crystal & symmetry & case & functional & nearest-neighbor Ta–O distance [Å] & Ta–O distance to the 2nd nearest O atom [Å] & Ta–O distance (3rd nearest O atom) [Å] & 4th shortest Ta–O interatomic distance [Å] & 5th shortest Ta–O interatomic distance [Å] & 6th shortest Ta–O interatomic distance [Å] \\
\hline
alpha-Al2O3 & R-3c & Ta on Al's site, neutral, 2 unpaired electrons & HSE06 & 2.01 & 2.02 & 2.07 & 2.09 & 2.12 & 2.13 \\